| compound | space group | system | method | remark | surface energy per unit area [J/m2] |
|---|---|---|---|---|---|
| PtCuSn2 | P-3m1 | (10-10)-oriented surface, t_film = 14.2 Å | DFT-LDA | - | 1.12 |
| orthorhombic silver indium sulfide | - | (010)-oriented surface, t_film = 12.3 Å | WC | doubtful: it includes the strain energy of another functional's geometry | 0.37 |
| manganese bismuth | P6_3/mmc | (10-10)-oriented surface, t_film = 14.6 Å | PET-OMat-S (machine-learned potential) | - | 0.64 |
| Au2Cu | P-3m1 | (0001)-oriented surface, t_film = 13.2 Å | LDA (VWN) | doubtful: it includes the strain energy of another functional's geometry | 0.97 |
| Mg2CdO3 | I4/mmm | (110)-oriented surface, t_film = 6.7 Å | DFT (PBEsol) | - | 0.68 |
| C40 CrSi2 | P6222 | (0001) surface, 4.2 Å film | PET-OMat-S (machine-learned potential) | - | 1.79 |
| CuBiOTe | P4/nmm | (100)-oriented surface, t_film = 6.0 Å | PET-OMat-S (machine-learned potential) | - | 0.37 |
| RuRh | R-3m | (11-20) surface, 5.3 Å film | revPBE | doubtful: it includes the strain energy of another functional's geometry | 2.48 |
| NbV | Cmmm | (010)-oriented surface, t_film = 4.6 Å | DFT (PBE) | - | 2.07 |
| Pt2GeSi | P2_1/m | (010)-oriented surface, t_film = 3.6 Å | MACE-MPA-0 (machine-learned potential) | - | 0.88 |
| ZrSiO4 | I-4m2 | (100) surface, 5.6 Å film | SevenNet-0 (machine-learned potential) | - | 0.42 |
| MgScGe2 | Amm2 | (010)-oriented surface, t_film = 6.1 Å | DFT (PBE) | doubtful: it includes the strain energy of another functional's geometry | 1.13 |
| IrAl3 | R-3m | (11-20)-oriented surface, t_film = 4.3 Å | DFT (PBEsol) | - | 1.72 |
| AuCu3-type ScIn3 | Pm-3m | (111) surface, 12.9 Å film | PET-OMat-S (machine-learned potential) | - | 0.49 |
| zinc-blende aluminum antimonide | - | (110)-oriented surface, t_film = 13.2 Å | DFT-LDA | doubtful: it includes the strain energy of another functional's geometry | 0.72 |
| Cd3SeTe2 | Imm2 | (010)-oriented surface, t_film = 6.7 Å | bond-order (force field) | - | 0.59 |